Calculated properties

- Pd₆TaZn (space group P4/mmm), under 3 GPa pressure: HSE12s V/N 14.6 Å3/atom
- Ga₄P₃Sb (space group P6₃mc): DFT-PBEsol V/N 22.0 Å3/atom
- Ag₂CuIn₂ (space group C2/m): SOGGA V/N 17.7 Å3/atom
- NbNi5Mo6 (space group Immm): PET-OMat-S (machine-learned potential) V/N 14.0 Å3/atom